Calculated properties

Within RPBE ΔSCF on r2SCAN+rVV10 geometries, an F atom (bonded to C; one of 6 alike) of intact adsorbed hexafluoroacetylacetone (enol) on adsorbate-free Pd(111) (0.95 nm⁻² coverage) (remark: not checked against measurements) is found to have a core-level F 1s binding-energy shift (relative to F bonded to C in gaseous Hhfac, a mean over 6 such atoms, after adding the adsorbate-free surface's work function) of -2.19 eV.

Within PBEsol on rescaled r2SCAN geometries, a free-standing [010] NW (diameter 0.87 nm) of palladium monosilicide [Pnma, no. 62] (14 atoms per unit cell, composition Pd$_7$Si$_7$, T = 300 K, transport along the wire axis) (remark: not checked against measurements) is found to have a ballistic conductance of 3.98 G₀, a ballistic conductance per cross-sectional area of 0.519 ×10¹⁵ S/m², a ratio to the bulk's ballistic conductance per area of 1.04 and a ratio to the bulk's conductivity (at the same constant relaxation time) of 0.576.

A phosphorus interstitial ($\mathrm{P_{i}}$) in corundum (aluminum(III) oxide) (net charge +3 e) was studied in r2SCAN + T-matrix (remark: not checked against measurements; the defect's scattering is probably a little low; a charged defect's resonance can depend on the cell's size), where its lowest resonant phonon-scattering frequency (sharp or broad, from the scattering phase shifts) equals 6.2 THz.

Hf on Si's site in RuSi [Pm-3m] (rich limits set by the pure elements or spontaneous vacancies, ignoring other compounds) was studied in RPBE on r2SCAN geometries (remark: not checked against measurements), where its solution energy (Ru-rich, Hf from bulk Hf) equals -0.46 eV and its solution energy (Si-rich, Hf from bulk Hf) equals 0.02 eV.

Within r2SCAN+rVV10, a tetragonal PbTiO$_3$(001) film (space group P4mm) between two short-circuited SrO-terminated SrRuO$_3$(001) electrodes (17-cation-plane film, TiO$_2$ termination, cubic perovskite SrRuO$_3$ electrodes coherently strained to the film, sharp single-domain model, top terminal cation plane fully Nb-substituted, polarization down, planes numbered from the top (the interface P points away from)) (remark: not checked against measurements) is found to have a density of states at the Fermi level in cation plane 1 of 0.14 per eV per cation, a density of states at the Fermi level in cation plane 2 of 0.00098 per eV per cation, a density of states at the Fermi level in cation plane 3 of 0.00058 per eV per cation, a density of states at the Fermi level in cation plane 4 of 6.7e-05 per eV per cation, a density of states at the Fermi level in cation plane 5 of 0.0027 per eV per cation and a density of states at the Fermi level in cation plane 6 of 0.00021 per eV per cation.

the dissociation of adsorbed CHCC to adsorbed CH and C2 on Sc/Si-terminated ScSi(010) (c < a < b setting) was studied in rev-vdW-DF2, where its C-C distance in the transition state (breaking bond) equals 2.10 Å, its magnitude of the transition state's imaginary frequency (rigid slab) equals 316 cm-1, its net Bader charge on the adsorbate in the transition state equals -3.20 e and its zero-point correction to the forward barrier equals -0.07 eV.

A free-standing [2$\bar{1}$$\bar{1}$0] NW (diameter 1.86 nm) of tungsten monocarbide [P$\bar{6}$m2, no. 187] (76 atoms per unit cell, composition W$_{38}$C$_{38}$, T = 300 K, transport along the wire axis) was studied in RPBE on rescaled r2SCAN geometries (remark: not checked against measurements), where its ballistic conductance (Fermi level shifted by -0.2 eV) equals 13.5 G₀, its ballistic conductance (Fermi level shifted by -0.1 eV) equals 15.6 G₀, its ballistic conductance (Fermi level shifted by +0.1 eV) equals 15.5 G₀ and its ballistic conductance (Fermi level shifted by +0.2 eV) equals 14.8 G₀.

Within RPBE + harmonic transition-state theory on rescaled rev-vdW-DF2 geometries and vibrations, nitrogen in-diffusion at the Al-terminated (001) surface of θ-CuAl$_2$ (5.5 N/nm² adlayer (4/cell), weakest-bound atom, subsurface ≤ 2.15 Å deep → 2.15–5 Å deep, most stable site of each range, rest on the surface) (remark: not checked against measurements; a whole plane shifted sideways, so it may depend on the slab's size) is found to have a log10 of the rate constant in s⁻¹ (200 °C) of 3.4, a log10 of the rate constant in s⁻¹ (300 °C) of 5.1 and a log10 of the rate constant in s⁻¹ (400 °C) of 6.3.

An O atom (bonded to 1 In and 1 Ga; 2.86 Å from the defect) at an O vacancy (charge +2; the missing O was bonded to 4 In; nearest metals In at 2.2 Å, In at 2.5 Å, In at 2.6 Å, In at 2.7 Å and In at 3.1 Å) in amorphous oxide with a metal composition of In:Ga:Zn = 3:1:1 was studied in LAK on r2SCAN geometries (remark: such values missed their lab check; a learned potential made the glass), where its quadrupole coupling C_Q of ¹⁷O equals 4.51 MHz.

An O atom (bonded to 1 Ga and 3 Zn; 3.22 Å from the defect) at an O vacancy with one H 2.9 Å away (charge -1; as H on metal; the missing O was bonded to 1 Ga and 3 Zn; the metals nearest to the vacant site are Zn at 1.7 Å, Ga at 1.7 Å, Zn at 1.7 Å, Zn at 2.6 Å and Zn at 2.9 Å) in amorphous oxide with a metal composition of In:Ga:Zn = 1:3:6 was studied in HSE06 on r2SCAN geometries (remark: such values missed their lab check; a learned potential made the glass; metals trap two of the electrons, and in HSE06 such forms are almost never as stable as charge +1), where its quadrupole coupling C_Q of ¹⁷O equals 2.35 MHz.

The adsorbed product of the step O-H* + InMe3 → O-InMe2* + CH4 on Y$_2$O$_3$(111) (bixbyite, hydroxylated, bridging OH: 3.1 nm⁻²) (0.52 nm⁻² coverage) was studied in r2SCAN on r2SCAN+rVV10 geometries (remark: the product may have lower forms), where its shift of the vacuum level by the adsorbate (relative to the adsorbate-free surface) equals 0.31 eV.

The vacancy–nitrogen complex (VO–NO) in cubic scandium sesquioxide [Ia$\bar{3}$, no. 206] (most stable configuration of each charge state) was studied in HSE06 (remark: not checked against measurements), where its relaxation volume (charge -1, Fermi level at the valence band top) equals 3.3 Å³, its relaxation volume (charge -1, Fermi level at the conduction band bottom) equals 2.0 Å³, its slope of the formation energy with tensile biaxial strain in the (001) plane (charge -1, Fermi level at the valence band top, minimum over orientations) equals -52 meV/%, its slope of the formation energy with tensile biaxial strain in the (001) plane (charge -1, Fermi level at the valence band top, maximum over orientations) equals -31 meV/%, its slope of the formation energy with tensile strain under uniaxial stress along [110] (charge -1, Fermi level at the valence band top, minimum over orientations) equals -28 meV/% and its slope of the formation energy with tensile strain under uniaxial stress along [110] (charge -1, Fermi level at the valence band top, maximum over orientations) equals -8 meV/%.